According to DFT (r2SCAN), an Al<sub>2</sub>Ni(001) slab in No. 71 (8.0 Å thick film) has a density of states within about 0.2 eV of the Fermi level of 0.515 states/eV per atom.
According to DFT-PBE, a (10-10) slab of Al<sub>2</sub>Ru (slab thickness ca. 15 Å, Miller indices {211} referred to the underlying cubic lattice) (remark: doubtful) has a density of states within about 0.2 eV of the Fermi level of 0.584 states/eV per atom.
At the DFT-PBEsol level, an antifluorite Be<sub>2</sub>B(111) slab in No. 225 (10.6 Å thick film) shows a density of states within about 0.2 eV of the Fermi level of 0.306 states/eV per atom.
At the DFT-PBEsol level, an AgIrSi<sub>2</sub>(100) slab in No. 31 (3.6 Å thick film) shows a density of states within about 0.2 eV of the Fermi level of 0.354 states/eV per atom.
At the DFT-PBE level, a NbGe<sub>2</sub>(0001) slab in No. 180 (6.8 Å thick film) shows a density of states within about 0.2 eV of the Fermi level of 1.011 states/eV per atom.
According to r2SCAN+rVV10+SOC, a MnP-type PdSi(001) slab in No. 62 (12.2 Å thick film) has a density of states within about 0.2 eV of the Fermi level of 0.378 states/eV per atom.
According to LDA+U, CoPtO<sub>2</sub> in No. 166 (remark: doubtful) has a density of states within about 0.2 eV of the Fermi level of 0.138 states/eV per atom.
At the PBE+D3(BJ) level, SnCuO<sub>2</sub> in No. 99 shows a density of states within about 0.2 eV of the Fermi level of 0.433 states/eV per atom and a mean Fermi velocity of 3.305 10⁵ m/s.
At the DFT-PBE level, a GaSe(10-10) slab in No. 194 (9.9 Å thick film) shows a density of states within about 0.2 eV of the Fermi level of 0.308 states/eV per atom.
At the DFT (r2SCAN) level, a MoSiC<sub>2</sub>(11-20) slab in No. 156 (9.4 Å thick film) shows a density of states within about 0.2 eV of the Fermi level of 0.345 states/eV per atom.
According to PW91, an ordered Zr<sub>0.5</sub>Ti<sub>0.5</sub>Si<sub>0.5</sub>Ge<sub>0.5</sub>(001) slab in No. 11 (13.6 Å thick film) has a density of states within about 0.2 eV of the Fermi level of 0.692 states/eV per atom.
At the DFT-PBEsol level, a (100) slab of NiSi (about 8 Å thick, with germanium in place of the outermost silicon) shows a density of states within about 0.2 eV of the Fermi level of 0.558 states/eV per atom.
At the WC level, a SnZnNiFe(110) slab in No. 99 (4.3 Å thick film) shows a density of states within about 0.2 eV of the Fermi level of 0.807 states/eV per atom, a spin polarisation near the Fermi level of -30.02 % and a largest spin moment on one atom of 2.630 μB.
According to DFT-PBE, a GeSiCSn(11-20) slab in No. 160 (5.7 Å thick film) has a density of states within about 0.2 eV of the Fermi level of 0.475 states/eV per atom.
According to DFT-PBE, a Cu<sub>5</sub>Ni<sub>2</sub>(100) slab in No. 12 (12.3 Å thick film) has a density of states within about 0.2 eV of the Fermi level of 0.612 states/eV per atom.
At the DFT (LDA) level, a Co<sub>2</sub>CaAs<sub>2</sub>(101) slab in No. 139 (11.0 Å thick film) shows a density of states within about 0.2 eV of the Fermi level of 0.758 states/eV per atom, a largest spin moment on one atom of 0.001 μB and a spin polarisation near the Fermi level of 8.76 %.
At the PW91 level, the (110) surface of Li2MgCd in Fm-3m (11.8 Å film) (remark: doubtful) shows a density of states within about 0.2 eV of the Fermi level of 0.442 states/eV per atom.
According to DFT-PBEsol, the (110) surface of CoCuAl2 in P4/mmm (4.0 Å film) has a density of states within about 0.2 eV of the Fermi level of 0.718 states/eV per atom, a spin polarisation near the Fermi level of -37.65 % and a largest spin moment on one atom of 0.737 μB.
According to DFT-PBE, a PtGe<sub>2</sub>(100) slab in No. 58 (8.6 Å thick film) has a density of states within about 0.2 eV of the Fermi level of 0.630 states/eV per atom.
At the DFT-PBEsol level, a (001) film of YNi (about 11 Å thick) shows a density of states within about 0.2 eV of the Fermi level of 0.634 states/eV per atom.
According to DFT-PBEsol, an Al<sub>3</sub>Cu<sub>2</sub>Ir(010) slab in No. 65 (12.5 Å thick film) has a density of states within about 0.2 eV of the Fermi level of 0.301 states/eV per atom.
At the DFT (r2SCAN) level, a PtPd<sub>3</sub>Te<sub>4</sub>(10-10) slab in No. 164 (3.6 Å thick film) (remark: doubtful) shows a density of states within about 0.2 eV of the Fermi level of 0.417 states/eV per atom.
At the DFT-PBE level, a delta-TiN(110) slab (7.5 Å thick film) shows a density of states within about 0.2 eV of the Fermi level of 0.525 states/eV per atom.
According to DFT-PBE, a MoGeSi(100) slab in No. 65 (9.3 Å thick film) has a density of states within about 0.2 eV of the Fermi level of 0.571 states/eV per atom.
At the DFT (LDA) level, the (001) surface of SeS in P4/mmm (16.5 Å film) shows a density of states within about 0.2 eV of the Fermi level of 0.457 states/eV per atom.
At the DFT-PBEsol level, the (100) surface of Ni2GaAs in Pmn21 (6.9 Å film) shows a density of states within about 0.2 eV of the Fermi level of 0.509 states/eV per atom.
According to DFT (LDA), ordered Zr<sub>0.5</sub>Ti<sub>0.5</sub>Te<sub>2</sub> in No. 10 has a density of states within about 0.2 eV of the Fermi level of 0.392 states/eV per atom.
At the DFT-PBEsol level, a WHfC(11-20) slab in No. 156 (4.6 Å thick film) shows a density of states within about 0.2 eV of the Fermi level of 0.589 states/eV per atom.
At the DFT-PBE level, the (110) surface of FeCo2Pd in P4mm (3.7 Å film) shows a density of states within about 0.2 eV of the Fermi level of 1.005 states/eV per atom, a spin polarisation near the Fermi level of -61.75 % and a largest spin moment on one atom of 2.962 μB.
According to DFT-PBEsol, the (100) surface of TiCd in P4/nmm (5.7 Å film) has a density of states within about 0.2 eV of the Fermi level of 1.222 states/eV per atom.
According to PBE+D3(BJ), an ultrathin sheet of ReMo<sub>3</sub>S<sub>8</sub> in No. 8 (2L) has a density of states within about 0.2 eV of the Fermi level of 0.369 states/eV per atom.
According to DFT-PBEsol, a Pd<sub>2</sub>CaSi<sub>2</sub>(100) slab in No. 139 (6.2 Å thick film) (remark: doubtful) has a density of states within about 0.2 eV of the Fermi level of 0.586 states/eV per atom.